DFT results

With PBEsol+D3, we obtain for Ag3Br6ClI2 (space group C2/m, No. 12) (remark: doubtful: the gap is so narrow that the bands may be inverted) an average electron effective mass of 0.47 mₑ.

Calculations on SrCaMo2O8 (space group I-4) with rVV10+U (remark: doubtful) yield an average electron effective mass of 3.07 mₑ.

Calculations on Li2HfBr6 (space group P-31m) with r²SCAN+D3(BJ) (remark: doubtful) yield an average electron effective mass of 2.39 mₑ.

With MS2, we obtain for CsKSSr2Te2 (space group Cm, No. 8) an average electron effective mass of 0.31 mₑ.

With GGA-PBEsol, we obtain for ordered ZnSe0.25S0.5Te0.25 (space group I-4, No. 82) an average electron effective mass of 0.13 mₑ.

Calculations on Fr2Ni3S4 (space group Fmmm, No. 69) with r²SCAN+rVV10 (remark: doubtful) yield an average electron effective mass of 1.00 mₑ.

Calculations on Ca5Se4Te (space group I4/m) with OFR2 (remark: doubtful) yield an average electron effective mass of 0.40 mₑ.

Calculations on Ba2GePbS8Sr2 (space group Pm, No. 6) with GGA-PBEsol (remark: doubtful) yield an average electron effective mass of 0.50 mₑ.